Calculated properties

SrPdNi (space group Imma, #74) / SevenNet-0 (machine-learned potential) (remark: without LO-TO splitting) / highest zone-center phonon: 183 cm-1